Au2Ra (I41/amd, #141) / r2SCAN / net magnetic moment 0.00 μB/atom
NaO3RbSi (P21, #4) / r2SCAN / static dielectric constant 8.1